First-principles data

compound & space group & method & mean density of states in a window of roughly ±0.2 eV centred on E_F [states/eV per atom] \\
\hline
PdAuNiSn2 & P3m1 & DFT-LDA & 0.392 \\